crystal & symmetry & case & functional & remark & result \\
\hline
ferroelectric orthorhombic HfO2 & - & titanium-on-hafnium substitution next to a hydrogen interstitial & HSE06 & some electrons of Ti_Hf–H_i(-6) may be the host's own; Ti_Hf–H_i(-6) may not be converged & binding energy of the complex (> 0 is attractive) for n-type limit, E_F = E_c 0.50 eV \\
zinc-blende InP & F-43m & C on P's site next to C on P's site & HSE06 & the host may rearrange around C_P–C_P(0) & binding energy of the complex (> 0 is attractive) for neutral defects 1.19 eV \\
monoclinic ZnGaInO4 & P2/m, no. 10 & aluminum-on-zinc substitution next to a magnesium-on-zinc substitution, ordered alloy structure & HSE06 & - & binding energy of the complex (> 0 is attractive) for (Al(Zn)-Mg(Zn))[1+] formed from Al(Zn)[1+] + Mg(Zn)[0] 0.01 eV \\
wurtzite GaN & P6_3mc, no. 186 & phosphorus-on-nitrogen substitution next to a gallium-site vacancy & HSE06 & P_N–v_Ga can rearrange into a lower defect & binding energy of the complex (> 0 is attractive) for (P(N)-V(Ga))[1−] formed from P(N)[0] + V(Ga)[1−] 2.50 eV; binding energy of the complex (> 0 is attractive) for (P(N)-V(Ga))[2−] formed from P(N)[0] + V(Ga)[2−] 1.91 eV; binding energy of the complex (> 0 is attractive) for (P(N)-V(Ga))[3−] formed from P(N)[0] + V(Ga)[3−] 1.23 eV \\
monoclinic Ga2O3 & - & tin-on-gallium substitution next to a hydrogen interstitial & HSE06 & - & binding energy of the complex (> 0 is attractive) for Fermi level at the host's own trapped hole's level -0.40 eV; binding energy of the complex (> 0 is attractive) for E_F = E_v + E_g/2 -0.40 eV; binding energy of the complex (> 0 is attractive) for n-type limit, E_F = E_c 0.05 eV; binding energy of the complex (> 0 is attractive) for neutral defects 0.05 eV \\
zinc-blende ZnS & F-43m & Al on Zn's site next to interstitial H & HSE06 & - & binding energy of the complex (> 0 is attractive) for (Al(Zn)-H(i))[2+] formed from Al(Zn)[1+] + H(i)[1+] -0.55 eV; binding energy of the complex (> 0 is attractive) for (Al(Zn)-H(i))[0] formed from Al(Zn)[1+] + H(i)[1−] 1.12 eV \\
rutile GeO2 & P42/mnm & vacancy of Ge next to a vacancy of O & HSE06 & v_Ge–v_O can rearrange into a lower defect; v_Ge(0) can rearrange into a lower defect; the host may rearrange around v_Ge(0); v_Ge can rearrange into a lower defect & binding energy of the complex (> 0 is attractive) for neutral defects 5.11 eV \\
B4 ZnO & - & chlorine-on-oxygen substitution next to a nitrogen-on-oxygen substitution & HSE06 & - & binding energy of the complex (> 0 is attractive) for (Cl(O)-N(O))[1+] formed from Cl(O)[1+] + N(O)[0] 0.15 eV; binding energy of the complex (> 0 is attractive) for (Cl(O)-N(O))[0] formed from Cl(O)[1+] + N(O)[1−] 0.49 eV \\